| Compound | System | Theory | Remark | Bond length d(O-H) [angstrom] | Bond length d(O-Hf) [angstrom] | d(O–Mo_ads) [angstrom] |
|---|---|---|---|---|---|---|
| a-HfO2 functionalized with OH at 6.7 groups/nm² | surface O atom (bonded to H and Hf, and to Mo of the adsorbate; 0.1 Å below the adsorbate-free surface's top heavy atom; one of 2 alike) beside intact adsorbed Mo(NMe2)4, coverage 0.84 per nm² | r2SCAN+rVV10 | one small patch, and a learned potential made the glass; a lower magnetic state wasn't used; at best metastable, as a reacted form is lower | 0.96 | 2.09 | 2.19 |